DFT results

VRh₅(010) in Cmmm (slab thickness = 11.2 Å) was studied in DFT-PBEsol, where its computed band gap equals 0.00 eV.
Within DFT-PBEsol, Au replacing Co in L21 TaCo₂Al (sublattice concentration 1/16) is found to have a substitution energy of 1.66 eV.
Zr₁₁TaCo₂Ga₄ in Amm2 was studied in DFT (r2SCAN), where its lattice constant a equals 6.725 Å, its lattice constant b equals 13.45 Å and its lattice constant c equals 7.766 Å.
Si substituting for Ga in Ba2GaSn6 in Fm-3m (1 in 4) was studied in hybrid DFT (HSE06), where its substitution energy equals 1.04 eV.
The (100) surface of Ca3Hf2TaN6 in C2/m (6.9 Å film) was studied in hybrid DFT (HSE06), where its density of states within about 0.2 eV of the Fermi level equals 0.198 states/eV per atom.
A two-dimensional (2D) nanosheet of Ta₂NiS₄ in P3̄m1 (1L nanosheet) was studied in rVV10, where its work function equals 5.76 eV.
Within hybrid DFT (HSE06), Hg replacing Al (next to 3 Al and 8 Cu) in eta2-AlCu in C2/m (x_Hg = 20%) is found to have a density of states within about 0.4 eV of the Fermi level of 0.201 states/eV per atom.
Within SCAN, RbIrTe₂(112̄0) in R3̄m (slab thickness = 4.1 Å) (remark: doubtful: it includes the strain energy of another functional's geometry) is found to have a surface energy of 0.51 J/m2.
L21 Ni₂MnSn(110) (slab thickness = 6.3 Å) was studied in DFT (r2SCAN) (remark: doubtful: it includes the strain energy of another functional's geometry), where its surface energy equals 1.30 J/m2.
A neutral Sr vacancy (4-fold site) in Sr₅Pb₃F in Fmmm (36-atom simulation cell, with respect to the elemental phases) was studied in DFT (LDA) (remark: doubtful: it includes the strain energy of another functional's geometry), where its formation energy equals 2.73 eV.
Within hybrid DFT (HSE06), Fe₇Co(100) in I4/mmm (slab thickness = 4.0 Å) (remark: doubtful: the run may have ended in a false, metastable or unconverged electronic or spin state) is found to have a density of states within about 0.2 eV of the Fermi level of 0.210 states/eV per atom and a spin polarisation near the Fermi level of -19.14 %.
Within HSE06+D3(BJ), a neutral native Se interstitial in TaMo₂S₃Se₃ in Cm (calculated in a cell of 27 atoms) is found to have a density of states within about 0.4 eV of the Fermi level of 0.153 states/eV per atom.
Within HISS, Nb₂Cr₃Co in R3̄m is found to have a density of states within about 0.4 eV of the Fermi level of 0.607 states/eV per atom.
BaPdO₃(100) in C2/m (slab thickness = 4.9 Å) was studied in r²SCAN+rVV10, where its ionization energy equals 3.68 eV.
ZrTi6Ge4 in R-3m was studied in hybrid DFT (HSE06) (remark: doubtful: it includes the strain energy of another functional's geometry), where its formation energy equals -0.66 eV/atom.
Within hybrid DFT (HSE06), neutral antisite Y on the In sublattice (site 3 of 3) in ordered YSc₁.₅In₁.₅N₄ in P4̄m2 (calculated in a cell of 32 atoms) is found to have a mean outward shift of the defect site's first shell of neighbours of 0.022 Å and a largest shift of a host atom of 0.040 Å.